First-principles data

## intermetallic Ti<sub>2</sub>Ni<sub>3</sub>Cu in No. 164, (11-20) surface, 4.1 Å thick film
r2SCAN results
surface energy σ: 1.9 J/m2